Sn3GeC4 [Amm2, No. 38] was studied in r²SCAN, where its volumetric mass density equals 6.294 g/cm³, its average nearest-neighbor distance equals 2.081 Å, its unit-cell parameter a equals 3.478 Å, its unit cell dimension b equals 8.611 Å, its c lattice constant equals 8.400 Å and its mean bond length at the Ge site for 4-fold coordination equals 2.037 Å. Within RPA@r2SCAN, AlB2-type HfB2 [P6/mmm, No. 191] is found to have a formation energy per atom of -1.0 eV/atom. In experiments on it, the formation enthalpy is -80 kcal/mol (298 K). Within r²SCAN, SbInTe2 [R-3m, No. 166] is found to have a formation energy per atom of -0.2 eV/atom. Sr2PBr [I41/amd, No. 141] was studied in LDA, where its bulk elastic modulus equals 39 GPa. HgRhF6 [R-3, No. 148] was studied in mBEEF, where its density of states within about 0.2 eV of the Fermi energy equals 0.751 states/eV per atom, its spin polarization near the Fermi level equals -99.69 % and its maximum site-projected spin moment equals 0.645 Bohr magnetons. Ga5As2Sb3 [R3m] was studied in HSE06, where its density of states within about 0.2 eV of the Fermi energy equals 0.014 states/eV per atom. Within PBEsol, SrHfO3 [Cmcm, No. 63] ((001) plane strained biaxially by +3%) is found to have a wavenumber of the lowest-lying optical phonon at the Brillouin zone centre (negative if imaginary) of 24.19 cm^-1, an average high-frequency dielectric constant of 4.404 and a long-wavelength index of refraction (isotropic average) of 2.099. SnGe7C2 [I-4m2, No. 119] was studied in LDA, where its formation energy per atom equals 0.6 eV/atom. CaGeSi [Imma] was studied in PBEsol, where its formation energy per atom equals -0.4 eV/atom. MgSiO3 [Ibam, No. 72] (+3.38% [001]/[010] shear strain) was studied in HSE06, where its calculated smallest valence-to-conduction band gap at the same k-point equals 6.480 eV, its strain energy Es equals 2.626 meV per atom and its shear stress equals 1.785 GPa. In experiments on unstrained MgSiO3 (enstatite, Pbca), the band gap is 8.8 eV (300 K, normal-incidence specular reflectance). AlSbO4 [P2/c, No. 13] was studied in r2SCAN+D3(BJ)-ATM (remark: doubtful: it includes the strain energy of another functional's geometry), where its formation energy per atom equals -2.3 eV/atom. Rb2CsKAg4S4 [C2/m, No. 12] was studied in HSE06 (remark: without LO-TO splitting), where its highest optical phonon frequency at Γ equals 269 cm^-1. Ta2RhCo [P4/mmm, No. 123] was studied in SOGGA11, where its c-axis resistivity scaling figure of merit (ρ0λ) equals 8.423 10⁻¹⁶ Ω m². Within SOGGA, SnPbS4 [I422, No. 97] is found to have a calculated VBM–CBM gap of 0.0 eV. Mg4Mn4Si3Ge [I4mm, No. 107] (under uniaxial strain of +1.5% in the [110] direction) was studied in PET-OMat-S (machine-learned potential) (remark: not the ground state), where its strain energy Es equals 1.031 meV per atom and its uniaxial stress (tension positive) equals 1.434 GPa. W2AlC [P63/mmc] (-1.5% biaxial strain in the (10-10) plane) was studied in r²SCAN (remark: without LO-TO splitting), where its highest optical phonon frequency at Γ equals 706 cm^-1.